formula, space group, case, functional, result
SnSi2, "Imma, no. 74", at 0.5 GPa, r2SCAN, lattice parameter along the a axis 4.045 Å; unit-cell edge length b 12.31 Å; c 5.810 Å; crystal density 4.014 g/cm^3; average nearest-neighbor distance 2.431 Å; shortest Sn–neighbor distance in the first coordination shell 2.591 Å
Zr4CO, "P2/m, no. 10", -, PBEsol, lattice parameter along the a axis 5.249 Å; unit-cell edge length b 3.295 Å; c 5.626 Å; crystal density 6.709 g/cm^3; average nearest-neighbor distance 2.268 Å; lattice parameter β (conventional cell) 91.70 °